DFT results

compound	symmetry	functional	result	lab value
monoclinic Ti2SiP	P21/m, no. 11	r²SCAN	calculated density 4.23 g/cm^3; signed distance to the hull of all other phases (positive above) 135 meV per atom; atomization energy per atom 5.28 eV per atom; total density of states (TDOS) at EF 0.83 per eV per atom	-
hexagonal Zr2NiP2	P63/mmc, no. 194	r²SCAN	calculated density 6.27 g/cm^3; atomization energy per atom 5.98 eV per atom; total density of states (TDOS) at EF 0.15 per eV per atom	-
low-cristobalite AlPO4	-	PBE	calculated density 2.14 g/cm^3; signed distance to the hull of all other phases (positive above) -96 meV per atom; atomization energy per atom 5.86 eV per atom	density = 2.28 g/cm³ (orthorhombic (pseudotetragonal), calculated from X-ray cell)
hexagonal RhNb3S6	P6322, no. 182	LDA	calculated density 5.80 g/cm^3; total density of states (TDOS) at EF 0.31 per eV per atom	-